HSE06 predicts that Sn₃Ca₇O₂ [Cmmm, orthorhombic] has a theoretical band gap of 0.00 eV. r2SCAN predicts that Nb₆InTe₈ [P3̄, trigonal] has a volume of 24.8 Å³/atom. As measured, TaC (Fm-3m) has a density of 14.5 g/cm³ (cubic, 293 K) and a cohesive energy of 1635 kJ/mol, or 8.473 eV per atom (B1). r2SCAN predicts that rock-salt TaC [Fm-3m] has a density of 14.43 g/cm³, a cohesive energy of 8.44 eV/atom and a states at Fermi level of 0.299 per eV per atom. r2SCAN gives the (110) surface of ScCoC2 [P4/nmm] (no spin) a surface energy of 1.75 J/m2. r2SCAN+rVV10 gives SnTi₂Sc [Cmcm, orthorhombic] a shear modulus of 54 GPa and a Young's modulus of 137 GPa. G0W0 with spin-orbit coupling gives Ir₂S₇ [Pmmn, orthorhombic] a theoretical band gap of 1.88 eV. r2SCAN+D4 predicts that BiTiH [P4/nmm, tetragonal] has an energy of formation of -0.39 eV/atom. r2SCAN gives CdLi₂SiO₄(010) [Pmn2₁, orthorhombic] an ionization energy of 6.18 eV. r2SCAN+rVV10 predicts that Pd₄Se [P4̄2₁c, tetragonal] has a shear modulus of 42 GPa and a Young's modulus of 115 GPa. HSE06 gives InZnAsTe [R3m, rhombohedral] a theoretical least direct gap of 1.02 eV. r2SCAN predicts that PtK₂Te₂ [Immm, orthorhombic] has a theoretical band gap of 1.02 eV. r2SCAN gives Ni₂Mn(116) [I4₁/amd, tetragonal] an adsorption energy of whole CO2 in r2SCAN of -0.79 eV.